Cl1 Na3 O4 Te1 (P-43m, cubic) by DFT-PBEsol → frequency of the lowest Γ-point optical mode (negative values denote imaginary frequencies) 87.78 cm^-1, mean high-frequency relative permittivity 2.909, long-wavelength index of refraction (isotropic average) 1.706, birefringence Δn (ne − no) 0.000
C1 Sn1 Ti1 Zr1 (P-6m2, hexagonal) by DFT-PBEsol → V/N 16.1 Å³/atom